Calculated properties

With HISS, we obtain for an O vacancy near the interface of amorphous Al2O3 on monolayer MoS2 (6.2 Å into the amorphous Al2O3 from interface 1, total charge 0, reaction: the O vacancy + H2 → 2 H on its cations) (remark: one path at one site in one model; may include a change elsewhere in the stack; more than one step, with one saddle converged; not checked against measurements) an apparent reaction barrier measured from the isolated neutral site and gaseous H2 of 0.98 eV.
Calculations on heavily zinc-doped BAs (F-43m, 1.1×10²¹ dopant atoms/cm³ on 3.12% of the boron sites) (periodic array of neutral dopants, at the undoped r2SCAN lattice, no spin-orbit coupling) with LAK on r²SCAN geometries (remark: not checked against measurements) yield a VBM shift upon doping, with host-core alignment of 0.270 eV, an unfolded weight at the valence band edge Ev of 83 %, a Zn character at the top of the valence band of 6.3 %, an EC(doped) − EC(undoped) with the host cores aligned of 0.073 eV, a band-unfolding weight of the CBM state of 97 % and a Zn share of the CB edge of 1.3 %.
Calculations on hydrogen interstitial in the subsurface region of Cu(100) (the most weakly bound atom of an adsorbed layer of 10.2 H atoms/nm² (6 per cell), with the others left on the surface, most stable site 2.15 to 4.3 Å deep) with rev-vdW-DF2 (remark: metastable, as a structure with another adatom moved lies lower) yield a wavenumber ν̃ of the lowest of three localised hydrogen vibrations in a static lattice of 665 cm^-1, a vibrational wavenumber of H in the frozen host (intermediate mode of three) of 671 cm^-1 and a ν_max(H) (highest of 3 modes, fixed host) of 763 cm^-1.
Calculations on Ga substituting for Zn complexed with Ag substituting for Zn in wurtzite ZnO [P63mc] (in its lowest form at each charge) with r2SCAN (remark: not checked against measurements) yield a lowest principal elastic dipole moment at charge 0 (positive sign: defect expands the lattice) of 6.2 eV, an intermediate eigenvalue of the elastic dipole tensor in charge state 0 (positive for lattice expansion) of 6.4 eV and a maximum eigenvalue of the elastic dipole tensor Pij for q = 0 (positive = expansive) of 7.1 eV.
Calculations on a Zn atom (bonded to 4 O; 3.69 Å from the defect) at an O vacancy (charge +2; the missing O was bonded to 2 In and 1 Ga; nearest metals Ga at 2.3 Å, In at 2.5 Å, Zn at 2.6 Å, In at 2.9 Å and Zn at 3.2 Å) in amorphous InGaZnO4 (cooled at 3 K/ps) with r2SCAN (remark: such values missed their lab check; a learned potential made the glass; includes a lasting rearrangement of the glass) yield a C_Q(⁶⁷Zn) of 19.3 MHz and a quadrupolar asymmetry parameter ηQ of 0.77.
With harmonic transition-state theory on RPBE//rev-vdW-DF2, we obtain for the reaction Mo(CH2CHCH2)Cp(CO)2* → Mo(CH2CHCH2)(CO)2* + (Cp)* on Mo(321) precovered with 10.8 O per nm² (1.67 nm² cell) (remark: an adsorbed state may be short-lived; it may split as it lands; the barrier may be far too high, as the path may not begin at the reactant's lowest pose; the layer rearranges into a higher form than its reference, and a lower one may exist; the path may rise further; only an estimate, as no saddle converged; may be too fast, as any rise to the separated fragments isn't counted; the reactant is unbound in this method, so this means little) a lg(k_fwd/s⁻¹) at 200 °C of -23.7, a lg(k_fwd/s⁻¹) at 300 °C of -18.0 and a lg(k_fwd/s⁻¹) at 400 °C of -14.0.
With r2SCAN, we obtain for a Ga atom (bonded to 4 O; 3.69 Å from the defect) at an O vacancy with two H 3.9 and 4.1 Å away (charge 0; as two H on metals; the missing O was bonded to 3 Ga; the metals nearest to the vacant site are Ga at 2.1 Å, Ga at 2.1 Å, Ga at 2.8 Å, Ga at 2.9 Å and Ga at 2.9 Å) in amorphous In-Ga oxide (In:Ga = 1:5) (remark: not checked against measurements; a learned potential made the glass; includes a lasting rearrangement of the glass; with the core hole its sign may differ) an initial-state Ga 1s core-level binding energy shift relative to the Ga average in the defect-free film of -0.11 eV and an initial-state contribution to the Ga 1s binding energy shift, referenced to the same atom with no defect present of 0.30 eV.
With HSE06 on r²SCAN geometries, we obtain for a Zn atom (bonded to 4 O; 3.10 Å from the defect) at an O vacancy holding two H (charge 0; as two H on metals; the missing O was bonded to 1 Ga and 3 Zn; nearest metals Ga at 1.8 Å, Zn at 2.1 Å, Zn at 2.2 Å, Zn at 3.1 Å and Zn at 3.2 Å) in amorphous Ga-Zn oxide (Ga:Zn = 1:2) (remark: such values missed their lab check; a learned potential made the glass; includes a lasting rearrangement of the glass) a C_Q(⁶⁷Zn) of -34.7 MHz.
With G0W0@ωB97X-D3(BJ)//ωB97X-D3(BJ), we obtain for gaseous CoFCl(tmeda) (name: chlorofluoro(tetramethylethylenediamine)cobalt) (remark: not checked against measurements) a vertical ionization energy from occupied level 25 (counted from the HOMO, degenerate levels as one) of 13.6 eV, a vertical ionization energy from occupied level 26 (counted from the HOMO, degenerate levels as one) of 13.8 eV, a vertical ionization energy from occupied level 27 (counted from the HOMO, degenerate levels as one) of 13.9 eV, a vertical ionization energy from occupied level 28 (counted from the HOMO, degenerate levels as one) of 13.9 eV, a vertical ionization energy from occupied level 29 (counted from the HOMO, degenerate levels as one) of 14.3 eV and a vertical ionization energy from occupied level 30 (counted from the HOMO, degenerate levels as one) of 14.3 eV.
With r²SCAN+rVV10, we obtain for the band of the Si-H stretch of SiH bonded to three C (5 modes per cell) at the reacting site before the step Si-H* + Hf(NMe2)4 → Si-Hf(NMe2)3* + HNMe2 on H-passivated 4H-SiC(0001) with one H per top-layer Si atom (1.0 nm² cell) a lower end of the band's harmonic frequency range of 2174 cm^-1 and a harmonic wavenumber of the highest mode in the band of 2186 cm^-1.
With r²SCAN with HSE06 band edges, we obtain for P substituting for Zn in MgZnO2 (magnesium zinc oxide) [Pmc21] (an ordered alloy) (remark: an unsure finite-size correction) an E_ZPL (hole capture, initial charge +1) of 3.01 eV, a Franck–Condon relaxation energy on hole trapping by the +1 charge state of 2.24 eV, a mean energy of the phonons coupled to hole capture by a centre of charge +1 of 30 meV, a lower bound to the Huang-Rhys S factor for hole capture at a centre in charge state +1 of 74.2 and a classical energy barrier for hole capture by multiphonon emission at charge +1 of 0.07 eV.
With transition-state theory on r²SCAN on r²SCAN+rVV10 geometries, we obtain for one NO molecule in low-density amorphous SiO2 network (remark: not checked against measurements; the glass is a bond-switching model; the search can miss sites where the gas takes an electron or reacts; uncertain by an order of magnitude or more; a real film may be far more permeable; in some cells what the saddle joins is unconfirmed, or the top is approximate, as no saddle converged) a decadic logarithm of the gas permeability coefficient in mol/(m s Pa), low-concentration limit, 25 °C, median of 5 model cells of -14.0, a decadic logarithm of the gas permeability coefficient in mol/(m s Pa), low-concentration limit, 200 °C, median of 5 model cells of -13.9, a decadic logarithm of the gas permeability coefficient in mol/(m s Pa), low-concentration limit, 400 °C, median of 5 model cells of -13.8 and a decadic logarithm of the gas permeability coefficient in mol/(m s Pa), low-concentration limit, 900 °C, median of 5 model cells of -13.5.
Calculations on Pt on In's site in bixbyite In2O3 [Ia-3] (S6-symmetric In site, charge +2, 1 unpaired electron) with r²SCAN + T-matrix (remark: not checked against measurements; the defect's scattering is probably a little low; a charged defect's resonance can depend on the cell's size; leaves out scattering by the defect's spin or reorientation; sensitive to a small gap between the defect's levels) yield a frequency of the lowest phonon-scattering resonance, sharp or broad, determined from scattering phase shifts of 3.7 THz.
With optB88-vdW on rev-vdW-DF2 geometries, we obtain for an ordered monolayer of the sulfonic acid C8H18O3S (R-SO3H → RSO3* + H*, R = octyl, H* on a surface anion) on bare tetragonal SrTiO3(001), TiO2-ended (3.3 molecules per nm², 1 per cell) (remark: this kind of calculation missed its lab check; such changes were mostly too negative) a ΔWF upon coating (vacuum-level offset, band bending not included) of -1.15 eV.
Calculations on a Ga vacancy complexed with N substituting for P in zincblende GaP (charge -2, spin 1/2, about C1 symmetry, nucleus: P with 4 Ga at 2.36 to 2.38 Å, 3.94 Å from the atom with the most spin) with HSE06 (remark: the isotropic part lacks core polarization) yield a ³¹P A-tensor principal component of least magnitude of 10.2 MHz, a ³¹P principal hyperfine coupling constant (intermediate in magnitude) of 10.5 MHz and a ³¹P principal hyperfine coupling constant (largest in magnitude) of 42.8 MHz.
Calculations on the reaction ScCp3* → ScCp2* + (Cp)* on Al/Sc-terminated Al3Sc(111) precovered with 6.9 H per nm² (2.03 nm² cell) with rev-vdW-DF2 (remark: this method missed its lab check on clean surfaces' barriers; the surface itself rearranges; the search may have missed a lower arrangement of the layer; only an estimate, as no saddle converged) yield a forward activation barrier from the adsorbed reactant of 0.19 eV.
Calculations on the band of the bend of OH bonded to three Al (the lower in wavenumber of 2 such; one mode per cell) at the reacting site after the step O-SiMe3* + Al2Me6 → O-Al2Me5* + SiMe4 (earlier: SiMe3(NMe2) binds at O-H and loses NMe2 as HNMe2) on hydroxylated α-Al2O3(0001), with 15.3 bridging OH per nm² (1.4 nm² cell) with rev-vdW-DF2 (remark: such values missed their lab check in r2SCAN+rVV10; the product may have lower forms; less sure, as it couples to atoms that were held) yield a band position (harmonic approximation) of 841 cm^-1.
Calculations on the SiH2Br2* → SiH2Br* + Br* step on ZrSi2(021) with Si termination and axes c < a < b with RPBE//rev-vdW-DF2 (remark: the saddle is mainly another motion than the bond's breaking) yield a transition-state energy relative to the gas-phase reactant of 0.55 eV.
Calculations on the gas-phase proton-transfer reaction TaBr2Cl3 + HCl → TaBrCl4 + HBr with ωB97M-V//ωB97X-D3(BJ) (remark: this method missed its lab check on activation energies) yield a singlet TS enthalpy relative to isolated reactants (T = 298 K) of 15.6 kJ/mol.
With r2SCAN, we obtain for a Ga atom (bonded to 4 O; 3.74 Å from the defect) at an O vacancy holding one H (charge +1; as H on metal; the missing O was bonded to 4 Zn; nearest metals Zn at 1.9 Å, Zn at 1.9 Å, Zn at 1.9 Å, Zn at 2.2 Å and Ga at 3.4 Å) in a-InGaZnO (In:Ga:Zn = 5:1:6) (remark: such values missed their lab check; a learned potential made the glass) a ⁷¹Ga quadrupole coupling constant (C_Q) of -9.6 MHz and a quadrupolar asymmetry parameter ηQ of 0.82.
With transition-state theory on r²SCAN+rVV10 with RPBE's prefactor, we obtain for a lone Sn ad-atom on Ni(100) (remark: this method missed its lab check on barriers) a per-path rate constant for hopping in the lowest-barrier direction at 25 °C of 2600 s⁻¹, a per-path rate constant for hopping in the lowest-barrier direction at 100 °C of 160000 s⁻¹, a per-path rate constant for hopping in the lowest-barrier direction at 250 °C of 1.8e+07 s⁻¹ and a per-path rate constant for hopping in the lowest-barrier direction at 400 °C of 2.4e+08 s⁻¹.
Calculations on a near-interfacial O vacancy in the am-Al2O3/ZnO(11-20) heterostructure (1.7 Å into the amorphous Al2O3 from interface 1, at a site bonded to 3 Al) with HSE06 (remark: one site in one model; one charge is only metastable; this method missed its lab check; includes rebonding) yield an optical (vertical) defect level for charge 0 → +1, referenced to the valence band edge of ZnO of 1.49 eV, an energy gained by relaxing the defect in charge state +1 from the geometry of charge state 0 of 1.29 eV and a 1D configuration coordinate offset ΔQ, charge states +1/0 of 5.6 amu^½ Å.
Calculations on the etch step *Zn + *SH + HCl(g) → *Zn-Cl + H2S(g) (HCl turning SH into H2S; once the site has reacted with 1 HCl) on bare zinc-blende ZnS(110) (1.22 nm² cell) with r²SCAN+rVV10 (remark: not checked against measurements; the product is barely a minimum) yield an energy of reaction from the isolated reactants to the adsorbed products, without desorption of 0.15 eV.
Calculations on He_i diffusion in intermetallic Ni3Al [Pm-3m] with PBEsol + harmonic transition-state theory on rescaled r²SCAN geometries and vibrations (remark: not checked against measurements; run without spin, though r2SCAN would give the crystal moments; most of the impurity would be trapped at vacancies, so a measured diffusivity would be lower) yield a log10 diffusivity (m²/s, T = 100 °C) of -16.0, a log10 diffusivity (m²/s, T = 400 °C) of -11.4, a log10 diffusivity (m²/s, T = 800 °C) of -9.3, an Arrhenius activation energy Ea of diffusion at 400 °C of 0.76 eV and a base-10 logarithm of the Arrhenius prefactor for diffusion in m²/s at 400 °C of -5.8.
Calculations on F on O's site in HfSiO4 [I41/amd] (net spin 0 μB at charge +1 and 1 μB at charge 0) with HSE06 (remark: one charge is never the lowest (negative U); from an extrapolated curve; such values missed their lab check) yield an energy released on relaxing charge state 0 from the equilibrium geometry of charge state +1 to its own of 2.46 eV.
With HSE06, we obtain for Mo on Ga's site in CuAu-I ordered InGaAs2 [P-4m2] (an ordered alloy, in its lowest form at each charge) (remark: not checked against measurements) a ΔE^f (q = +1, EF = Ev, hydrostatic, ΔV/V0 = -1.5%) of 26 meV, a ΔE^f (q = +1, EF = Ev, hydrostatic, ΔV/V0 = +1.5%) of -24 meV, a change in defect formation energy at -2% biaxial strain in the (001) plane for charge state +1, with the Fermi level at the VBM of 120 meV, a change in defect formation energy at +2% biaxial strain in the (001) plane for charge state +1, with the Fermi level at the VBM of -78 meV, a strain-induced shift in formation energy, uniaxial stress along tetragonal [100], -1% strain, q = +1, EF = E_VBM of 67 meV and a strain-induced shift in formation energy, uniaxial stress along tetragonal [100], +1% strain, q = +1, EF = E_VBM of 6 meV.
With r²SCAN+rVV10, we obtain for a zero-bias junction of FE ZrO2(001) (Pca2_1) with Ti-terminated TiN(111) on both sides (8 cation planes thick, rock-salt TiN strained to fit the film, abrupt single-domain model, polarization counted from cubic fluorite, with 1/2 H added for each outermost cation at its top interface, polarized toward the top interface) (remark: not checked against measurements) a through-thickness electric field in the film (positive along P, negative against it) of -1.5 MV/cm.
Calculations on a Zn atom (bonded to 4 O; 4.00 Å from the defect) at an O vacancy holding one H (charge +1; as H on metal; the missing O was bonded to 2 In, 1 Ga and 1 Zn; nearest metals Ga at 1.8 Å, Zn at 2.1 Å, In at 2.2 Å, In at 2.5 Å and In at 3.4 Å) in a-InGaZnO (In:Ga:Zn = 3:2:1) with r2SCAN (remark: such values missed their lab check; a learned potential made the glass) yield a C_Q(⁶⁷Zn) of 21.8 MHz and a quadrupolar asymmetry parameter ηQ of 0.17.
With HSE06, we obtain for near-interface Ga dangling bond (N3 backbonds) + NH2, SiO2 on polar GaN (0.7 Å into the GaN from interface 1, the Ga face, (0001), of GaN against SiO2) (remark: one site in one model; the passivant also bonds to other atoms; its depth differs with its charge) an integrated spin density in charge state +2 of 0.00 μB.
With PBE0-D3(BJ)//ωB97X-D3(BJ), we obtain for the entrance-channel complex of the gas-phase Hf(CH3)3F + Al(CH3)3 → Hf(CH3)4 + Al(CH3)2F exchange reaction (singlet) (remark: not checked against measurements) a ΔH(298 K) relative to separated reactants of -73.7 kJ/mol.
With r²SCAN molecular dynamics, we obtain for one impact of a neutral 25 eV Ar atom on initially bare W(110), after adding 14.2 F per nm² (incident along the normal, aimed at a point 0.1 Å from the highest atom, which is F, on a line that passes 0.08 Å from F 1.6 Å above the top and 1.37 Å from W at the top, slab at 0 K, depths below the host's highest atom, negative above it) (remark: one trajectory, not a mean) a projectile–nearest-atom separation at 79.3 fs of 2.61 angstrom, a projectile–nearest-atom separation at 106.2 fs of 2.83 angstrom, a projectile–nearest-atom separation at 132.3 fs of 2.95 angstrom and a projectile–nearest-atom separation at 158.2 fs of 3.29 angstrom.
Calculations on an In atom (bonded to 6 O; 3.50 Å from the defect) at an O vacancy (charge 0; the missing O was bonded to 4 In; nearest metals In at 1.8 Å, In at 2.0 Å, In at 2.4 Å, In at 2.6 Å and In at 3.3 Å) in amorphous In-Ga oxide (In:Ga = 3:1) with r2SCAN (remark: such values missed their lab check, which had only other elements; a learned potential made the glass; it may ionize in a larger cell) yield a ¹¹⁵In NQCC (C_Q) of -147 MHz and a quadrupolar asymmetry parameter ηQ of 0.89.